Calculated properties

At the r²SCAN level, V3Mo5 (#123) (16 GPa) shows a ΔV/V of -5.630 %.
At the r²SCAN+D3(BJ)-ATM level, CsRbGeBr4 (#107) (-2% biaxial strain parallel to (110)) (remark: doubtful) shows a ⟨ε∞⟩ of 4.848 and a static refractive index n(0) averaged over directions of 2.202.
At the r²SCAN level, B20 RuGe (#198) (ε_biax = +2.25% in the (111) plane, all other strains zero) shows a mean nearest-neighbour (NN) spacing of 2.465 Å, a d_min(Ru–first shell) of 2.443 Å and a longest Ru bond length in the first coordination shell of 3.039 Å.
At the GGA-PBEsol level, BaCaAsBr (#166) shows an average volume per atom of 34 A^3/atom.